{"compound": "adsorbate-free InP(110)", "system": "reaction SiH4(g) → SiH3* + H* (dissociative adsorption; SiH3 goes to the P atom and H to the In atom) at two top atoms that surface each other across a trough (bare In and bare P), simulation box cross-sectional area: 1.47 nm2", "method": "r2SCAN+rVV10", "newly formed Si–P bond distance in the final state [Å]": 2.25, "newly formed H–In bond distance in the final state [Å]": 1.74}